{"formula": "TaMoVCrC2", "sg": "No. 99", "case": "-2% uniaxial strain along [110]", "xc": "r2SCAN", "remark": "without LO-TO splitting", "highest zone-center phonon frequency [cm-1]": 692}
{"formula": "ordered PbSnSeTe0.5S0.5", "sg": "No. 8", "case": "+0.8% uniaxial strain along [010]", "xc": "PET-OMAD-S (machine-learned potential)", "remark": "without LO-TO splitting", "highest zone-center phonon frequency [cm-1]": 165}
{"formula": "ordered In0.5AlGa0.5NSb", "sg": "No. 6", "xc": "r2SCAN", "remark": "without LO-TO splitting", "highest zone-center phonon frequency [cm-1]": 737}
{"formula": "BaMg2In2", "sg": "I4/mmm", "xc": "r2SCAN", "remark": "without LO-TO splitting", "highest zone-center phonon frequency [cm-1]": 203}
{"formula": "Hg2STe", "sg": "P3m1", "xc": "PBEsol", "remark": "without LO-TO splitting", "highest zone-center phonon frequency [cm-1]": 238}
{"formula": "PdAu2Zn2", "sg": "No. 166", "case": "-1% biaxial strain in the (0001) plane", "xc": "PBEsol", "remark": "without LO-TO splitting", "highest zone-center phonon frequency [cm-1]": 197}
{"formula": "MgHfIrZn", "sg": "F-43m", "xc": "SevenNet-0 (machine-learned potential)", "remark": "without LO-TO splitting", "highest zone-center phonon frequency [cm-1]": 228}
{"formula": "Ga4BSb5", "sg": "No. 82", "xc": "r2SCAN", "remark": "without LO-TO splitting", "highest zone-center phonon frequency [cm-1]": 507}
{"formula": "ScZrRuPt", "sg": "F-43m", "xc": "LDA", "remark": "without LO-TO splitting", "highest zone-center phonon frequency [cm-1]": 249}
{"formula": "PdSn2", "sg": "No. 225", "xc": "LDA", "remark": "without LO-TO splitting", "highest zone-center phonon frequency [cm-1]": 145}
{"formula": "LaCuIn2Si", "sg": "No. 44", "xc": "r2SCAN", "remark": "without LO-TO splitting", "highest zone-center phonon frequency [cm-1]": 316}
{"formula": "Zn2Si", "sg": "No. 225", "case": "+1% biaxial strain in the (001) plane", "xc": "HSE06", "remark": "without LO-TO splitting", "highest zone-center phonon frequency [cm-1]": 225}
{"formula": "BaZnAgSnGe", "sg": "Imm2", "xc": "HSE06", "remark": "without LO-TO splitting", "highest zone-center phonon frequency [cm-1]": 184}
{"formula": "NaBa4CuC2O10", "sg": "I-42m", "xc": "PBEsol", "remark": "without LO-TO splitting", "highest zone-center phonon frequency [cm-1]": 1432}
{"formula": "barium indate (Ba2In2O5)", "sg": "No. 123", "xc": "LDA", "remark": "without LO-TO splitting", "highest zone-center phonon frequency [cm-1]": 730}
{"formula": "TaAl2", "sg": "No. 191", "xc": "EAM (force field)", "remark": "doubtful: it relaxed to a cell whose proportions differ from the given one's by over 8%; without LO-TO splitting", "highest zone-center phonon frequency [cm-1]": 248}
{"formula": "Cu3AgCl4", "sg": "No. 121", "case": "+1.6% biaxial strain in the (001) plane", "xc": "LDA", "remark": "without LO-TO splitting", "highest zone-center phonon frequency [cm-1]": 264}
{"formula": "ordered Sn0.2Ge0.8Se0.8Te0.2", "sg": "No. 160", "case": "+1.5% biaxial strain in the (0001) plane, other dimensions held", "xc": "SevenNet-l3i5 (machine-learned potential)", "remark": "without LO-TO splitting", "highest zone-center phonon frequency [cm-1]": 189}
{"formula": "MoAl7", "sg": "No. 10", "xc": "EAM (force field)", "remark": "without LO-TO splitting", "highest zone-center phonon frequency [cm-1]": 296}
{"formula": "GaAlNP", "sg": "No. 31", "xc": "MACE-MPA-0 (machine-learned potential)", "remark": "without LO-TO splitting", "highest zone-center phonon frequency [cm-1]": 522}
{"formula": "Ag2S", "sg": "P212121", "xc": "r2SCAN", "remark": "without LO-TO splitting", "highest zone-center phonon frequency [cm-1]": 244}
{"formula": "ordered ScSe0.5S0.5", "sg": "No. 166", "xc": "HSE06", "remark": "without LO-TO splitting", "highest zone-center phonon frequency [cm-1]": 358}
{"formula": "SrMgC2O6", "sg": "No. 148", "xc": "MACE-MPA-0 (machine-learned potential)", "remark": "without LO-TO splitting", "highest zone-center phonon frequency [cm-1]": 1393}
{"formula": "Co2NbSi2", "sg": "No. 139", "case": "on the lattice of Co2HfSi2", "xc": "PET-OMat-S (machine-learned potential)", "remark": "without LO-TO splitting", "highest zone-center phonon frequency [cm-1]": 509}